Computed values

At the RPBE//r2SCAN+rVV10 level, the reaction O-Ni(iPr-amd)* + H2 → O-NiH* + HiPr-amd (co-reactant's ligand exchange; following O-H* + Ni(iPr-amd)2 → O-Ni(iPr-amd)* + HiPr-amd; the grafted Ni is bonded to one O and one OH of the surface; iPr-amd = N,N'-diisopropylacetamidinato) on α-cristobalite SiO2(101) with 4.9 single silanols per nm² (1.63 nm² cell) (remark: r2SCAN+rVV10 missed its lab check on barriers; a spin crossing wasn't calculated; the reference surface isn't in its lowest form; the reference surface relaxed to a lower form; the saddle may be that of another motion; the surface has already gained unpaired spins) shows an activation energy with respect to the adsorbed reactant of 0.62 eV.
According to ωB97X-D3(BJ), the reactant complex of the gas-phase ligand exchange MoBr4 + SiH2I2 → MoBr3I + SiH2BrI (triplet) has a scissile Mo–Br bond distance of 2.39 Å, a Mayer bond order for the molybdenum–bromine bond that undergoes cleavage in the reaction of 1.07, a scissile Si–I bond distance of 2.45 Å, a Mayer bond order for the silicon–iodine bond that undergoes cleavage in the reaction of 1.02, a r_Mo–I (bond formed during the reaction) of 2.88 Å and a Mayer bond index of the Mo-I bond that the reaction creates of 0.49.
According to r2SCAN molecular dynamics, one impact of a neutral 50 eV Ar atom on clean Ge(100)-p(2×2) with buckled dimers (0° incidence, aimed 0.1 Å from the midpoint of the widest opening between the uppermost atoms, line of flight 1.88 Å from a Ge atom lying 1.6 Å beneath the top and 0.26 Å from another Ge atom lying 3.0 Å beneath the top, T_slab = 0 K, depths below the topmost host atom (negative above)) (remark: one trajectory, not a mean) has a potential energy gain after 28.4 fs of 33.24 eV, a potential energy gain after 58.1 fs of 8.54 eV, a potential energy gain after 84.4 fs of 21.10 eV, a potential energy gain after 122.5 fs of 15.37 eV, a potential energy gain after 147.9 fs of 15.23 eV and a potential energy gain after 188.5 fs of 13.33 eV.
At the detailed balance with unit sticking on optB88-vdW//rev-vdW-DF2 level, CH3NCH2 adsorbed on Al-terminated D023-ZrAl3(110) (remark: the same calculation in rev-vdW-DF2 missed its lab check on binding energies) shows a log10 of the desorption rate constant in s⁻¹ at 200 °C of 1.2, a log10 of the desorption rate constant in s⁻¹ at 300 °C of 4.1 and a log10 of the desorption rate constant in s⁻¹ at 400 °C of 6.2.
At the HISS level, interstitial O near the interface of amorphous ZrO2 on amorphous SiO2 (0.6 Å into the amorphous ZrO2 from interface 1, bonded to 2 O at charge +2, bonded to 2 Si + 1 Zr at charge -2) (remark: one site in one model; the defect moves or rebonds away from this site; its depth differs with its charge; the same calculation in HSE06 missed its lab check) shows a defect level (+2/+1) above E_V of a-ZrO₂ of 0.37 eV.
According to DD-PBE0, O vacancy in amorphous In–Sn–O with a cation ratio In:Sn of 1:1 (remark: a learned potential made the glass; not checked against measurements; some of its traps are shallow in r2SCAN, and may ionise in a larger cell) has a SD of the (+2/0) CTL over sites of 0.37 eV, a site-to-site variation (standard deviation) of the +2/0 level, after any energetically favorable hop at each charge of 0.23 eV and a standard deviation over sites of the +2/0 transition level, both charges at one site of 0.27 eV.
At the LAK with a full core hole on r2SCAN geometries level, an O atom (neighbours Ga at 1.87 Å (which has 4 O), Zn at 1.95 Å (4 O), In at 2.07 Å (4 O); 3.2 Å from the defect) at an O vacancy (charge +2; the missing O was bonded to 1 In and 2 Ga; nearest metals In at 1.9 Å, Ga at 2.2 Å, Ga at 2.7 Å, Ga at 3.4 Å and Ga at 3.5 Å) in a-InGaZnO (In:Ga:Zn = 3:2:1) (remark: such values missed their lab check; a learned potential made the glass; includes a lasting rearrangement of the glass) shows an O K-edge onset energy relative to that of the same atom in the defect-free cell of 0.83 eV and a defect-induced shift of the same atom's O K-edge absorption centroid of -0.40 eV.
According to rev-vdW-DF2, the band of the bend of NH bonded to three Al (the 2nd highest in wavenumber of 4 such; one mode per cell) at the reacting site before the step N-H* + N-Hf(NH2)3* → (N)2Hf(NH2)2* + NH3 (earlier: HfCl4 binds at N-H and loses Cl as HCl, then NH3 replaces the grafted group's Cl with NH2, releasing HCl (three times)) on AlN(101̄0) fully covered with Al–NH₂ and N–H groups (one adsorbate per top-layer Al or N) (cell area 0.9 nm²) has a harmonic wavenumber of 984 cm^-1.
At the RPBE on r2SCAN+rVV10 geometries level, a shorted capacitor of polar (Pca21) Hf0.5Zr0.5O2 (111) between Ru(0001) electrodes (6 cation planes thick, ordered alloy, hcp Ru strained to fit the film, abrupt single-domain model, polarization counted from cubic fluorite, with Zr in place of all the outermost cations at its top interface, polarized away from the top interface) (remark: not checked against measurements) shows a ΔΦ_Bn (top interface, vs. stoichiometric interface) of 0.02 eV.
At the DFT-PBEsol level, Pt diffusion in bulk hcp Ru (remark: the same calculation in r2SCAN missed its lab check) shows an activation energy of diffusion, E_a, with any defect formation energy included of 5.34 eV.
According to r2SCAN ΔSCF on HSE06 geometries, an added F atom (bonded to 1 Al at 1.82 Å and 1 Ga at 1.91 Å with an angle of 137°; 0.8 Å into the amorphous Al2O3 from the interface at the Ga face (0001) of GaN) at an O vacancy with added 2 F (charge 0; 0.7 Å into the amorphous Al2O3 from the interface at the Ga face (0001) of GaN) in a stack of Al₂O₃ film on the GaN(0001) substrate (remark: atoms' shifts narrowly missed their lab check; one small model of the interface; the glass has partly ordered) has a fluorine 1s core-electron binding energy (ref. GaN VBM, single-line experimental calibration) of 684.25 eV.
According to DFT-HSE06, a nearest-neighbor V_N–Mg_B pair in c-BN (charge +1, spin 1/2, about C3v symmetry, nucleus: Mg with 3 N at 1.91 Å, part of the defect, 2.48 Å from the atom with the most spin) (remark: the isotropic part lacks core polarization) has a smallest-magnitude principal value of the ²⁵Mg hyperfine tensor of -43.5 MHz, a ²⁵Mg HFC principal component A_ii (middle in magnitude) of -43.5 MHz and a principal value of A(²⁵Mg) with the greatest magnitude of -59.0 MHz.
At the PBEsol ΔSCF on r2SCAN+rVV10 geometries level, a C atom (bonded to 3 H and Si, and to Hf of the surface) of intact adsorbed SiMe3(NHSiMe3) on bare monoclinic HfO2(001) (coverage 0.95 per nm²) (remark: not checked against measurements; the surface is metastable, as it has a lower form; at best metastable, as a reacted form is lower; a bond of the surface opens) shows a core-level C 1s binding-energy shift (relative to C bonded to 3 H and Si in gaseous SiMe3(NHSiMe3)) of 0.87 eV.
At the DFT-r2SCAN level, Cr located at the Σ5 (001) twist grain boundary of bcc Mo (Mo substitutional site, 3.4 Å off the boundary plane, 1 solute/0.99 nm²) (remark: this method missed its lab check) shows a solute binding energy relative to a substitutional site in bulk Mo, negative if bound of -0.16 eV.
According to LAK on r2SCAN geometries, an H atom (neighbours Ga at 1.62 Å (which has 3 O), Zn at 1.73 Å (3 O); nearest O at 2.72 and 2.72 Å) at an O vacancy with one H 2.1 Å away (charge +1; as H on metal; the missing O was bonded to 3 Ga; the metals nearest to the vacant site are Ga at 1.9 Å, Ga at 2.2 Å, Ga at 2.4 Å, Zn at 2.6 Å and Zn at 2.7 Å) in gallium zinc oxide (amorphous, 1 Ga per 2 Zn) (remark: such values missed their lab check, which had only other elements; a learned potential made the glass) has a ²H C_Q of 0.069 MHz and a η (EFG) of 0.47.
At the HISS level, interstitial H in amorphous Sn-Zn oxide (Sn:Zn = 1:1) (Fermi level at the conduction band minimum, against ½H2) (remark: a learned potential made the glass; the activation energy is too high, to judge by measurements on In-Ga-Zn oxides) shows an inter-sample standard deviation of the lowest formation energy plus the long-range migration barrier, charge state +1 of 0.09 eV.
According to rev-vdW-DF2, atomic C on the TiN(100) surface (1.4 C/nm², most stable site) (remark: run without spin, though it may be magnetic) has a ν_min(C) (lowest of 3 modes, fixed host) of 192 cm^-1, a second lowest of the three C normal-mode frequencies in a rigid host of 195 cm^-1 and a frozen-host frequency of the hardest of the three vibrational modes of the carbon atom of 985 cm^-1.
According to RPBE//rev-vdW-DF2, CH3C(CH2)N adsorbed on Al/Cu-terminated η2-CuAl(001) (axes b < c < a) (remark: the same calculation in rev-vdW-DF2 missed its lab check) has a formation energy (gas-phase references: CH₄, NH₃, H₂) of 2.97 eV.
At the RPBE level, an isolated Sb adatom at a close-packed step edge of Cu(100) shows an E(step foot) − E(terrace) of -0.227 eV.
At the HSE06 on r2SCAN geometries level, an O atom (bonded to 2 In and 2 Zn; 2.76 Å from the defect) at an O vacancy with two H 4.3 Å away (charge 0; as two H on metals; the missing O was bonded to 4 In; the metals nearest to the vacant site are In at 2.2 Å, In at 2.7 Å, In at 2.7 Å, In at 2.9 Å and Zn at 3.0 Å) in amorphous In-Zn oxide (In:Zn = 1:2) (remark: such values missed their lab check; a learned potential made the glass; includes a lasting rearrangement of the glass) shows a nuclear quadrupole coupling constant C_Q of ¹⁷O of 1.77 MHz.
At the DFT-HSE06 level, an Ir_Sr center in cubic TiSrO₃ (No. 221) (remark: a further charge may be stable) shows a highest stable charge q of 5 e and a lowest stable defect charge state of -1 e.
According to RPBE-D3//r2SCAN+rVV10, SiH2(NHtBu)2 adsorbed on bare β-Si3N4(0001) (coverage 0.67 per nm², reacted: split into SiC8H19N2 (on N and Si), H (on Si) and 2 × H (on N), 1 Si-H and 2 N-H bonds opened) (remark: not checked against measurements; the surface is metastable, as it has a lower form; other products may be lower) has a reaction energy for chemisorption from the gas, with reaction at the surface (negative = exothermic) of -6.06 eV.
At the DFT-r2SCAN level, CuI (No. 216) (tensile loading in the [110] direction, uniaxial stress state) (remark: past the first instability in r2SCAN) shows a separation of the copper–iodine neighbours most extended by the load at 17.5% applied tensile strain of 2.774 Å, a separation of the copper–iodine neighbours most extended by the load at 20% applied tensile strain of 2.811 Å, a separation of the copper–iodine neighbours most extended by the load at 22.5% applied tensile strain of 2.847 Å and a separation of the copper–iodine neighbours most extended by the load at 25% applied tensile strain of 2.885 Å.
At the DFT-r2SCAN level, an O atom (neighbours Ga at 1.84 Å (which has 4 O), In at 2.17 Å (5 O), In at 2.45 Å (5 O), In at 2.47 Å (6 O); 2.49 Å from the defect) at an O vacancy holding two H (charge 0; as two H on metals; the missing O was bonded to 1 In and 2 Ga; nearest metals Ga at 1.8 Å, In at 2.2 Å, Ga at 2.4 Å, Ga at 3.4 Å and Ga at 3.8 Å) in amorphous In-Ga-Zn oxide (In:Ga:Zn = 2:3:1) (remark: such values missed their lab check; a learned potential made the glass) shows a nuclear quadrupole coupling constant C_Q of ¹⁷O of 2.60 MHz and a η (EFG) of 0.83.
According to rev-vdW-DF2, the cyclo[CCHCHCHCCHCHCH] surface species on rhodium (100) (remark: this method missed its lab check) has a formation energy w.r.t. CH₄(g) + H₂(g) of 7.32 eV.
At the DFT-PBEsol level, perovskite-phase CaTiO₃ with 1 lanthanum and 1 sodium co-substituted for calcium in every 8 formula units (cell relaxed to zero stress, most favorable configuration found, in space group Pm, pseudocubic coordinate system with a ≤ b ≤ c) (remark: the same calculation in r2SCAN+rVV10 missed its lab check; the perovskite cell's tilts and polarity may come from its cation order; the cell is polar, so this may be a frozen ferroelectric's response) shows a frequency of the soft mode polarized along a of 64 cm^-1, a frequency of the b-polarised soft phonon of 99 cm^-1, a soft TO mode frequency for E ∥ c of 191 cm^-1, a proportion of the ionic dielectric response along a arising from the soft phonon of 0.77, a relative contribution of the soft mode to the lattice dielectric constant along b of 0.59 and a relative weight of the soft mode in the phonon part of the permittivity (E ∥ c) of 0.11.
According to DFT-PBEsol, the band of the Mo-O stretch of O bonded to Mo and Pt (one mode per cell) at the reacting site after the step MoO2Cl2 → MoO2Cl* + Cl* on clean Pt(111) surface (cell area 1.1 nm²) (remark: such values missed their lab check in r2SCAN+rVV10; the product may have lower forms) has a harmonic wavenumber of 786 cm^-1.
According to DD-r2SCAN, a Cl_O center in Cu₂O (No. 224) (total spin moment of 1 μB in the 0 charge state and 0 μB in the -1 charge state, with a metastable structure in the -1 charge state) (remark: it has rearranged away from the named sites; one charge is never the lowest (negative U); such barriers missed their lab check, and real ones can be far lower) has a classical electron trapping barrier from configuration-coordinate potential energy curves, defect charge 0 before capture of 0.63 eV, a Marcus-theory energy barrier to electron capture, initial charge 0 of 0.20 eV and a Marcus barrier for hole capture in charge state -1 of 1.37 eV.
At the r2SCAN on HSE06 geometries level, a C_O center in A-type La₂O₃ (charge 0, spin 1, on the O site with 6 La at a mean 2.73 Å, about C2h symmetry, nucleus: O with 4 La at 2.37 to 2.43 Å, 3.14 Å from the atom with the most spin, mean of 4 alike) (remark: in a test radical the isotropic part was over 25% off the all-electron value) shows an isotropic ¹⁷O hyperfine constant A_iso of -2.75 MHz and an anisotropic part b of the ¹⁷O hyperfine interaction (A∥ = a_iso + 2b) of -1.66 MHz.
According to DFT-r2SCAN, B on Ga's site next to interstitial Be in wurtzite GaN (P63mc) (charge 0, C1 but nearly Cs symmetry, local vibrational mode: the highest of 13, mainly a stretch of N-B) has a harmonic wavenumber of 1184 cm^-1, a harmonic LVM frequency for ¹⁰B instead of ¹¹B at the defect B site of 1218 cm^-1 and a harmonic frequency ω with nitrogen-15 substituted for one nitrogen-14 atom at a distance of 1.43 Å from the defect's boron of 1170 cm^-1.
At the r2SCAN on r2SCAN+rVV10 geometries level, a freestanding (0001)-oriented film of wurtzite ZnO (P63mc, 7 cation layers thick) (2×2 cell, with 2 × (OH⁻ added on the positive face and H⁺ added on the negative face), doped with 2 N for O and 1 O vacancy per 36 Å² cell, dopants in the middle layers) (remark: not checked against measurements; unsure, as the film's gap is nearly or fully closed in r2SCAN+rVV10) shows a dissolution energy of N from NH₃ with formation of H₂O of 3.114 eV per N.
At the DFT-r2SCAN level, an In atom (bonded to 5 O; 3.72 Å from the defect) at an O vacancy holding one H (charge +1; as H on metal; the missing O was bonded to 3 Ga; nearest metals Ga at 2.0 Å, Ga at 2.1 Å, Ga at 2.2 Å, In at 3.5 Å and In at 3.7 Å) in indium gallium oxide (amorphous, 1 In per 5 Ga) (remark: such values missed their lab check, which had only other elements; a learned potential made the glass) shows a ¹¹⁵In NMR quadrupolar coupling parameter C_Q of -292 MHz and a η (EFG) of 0.81.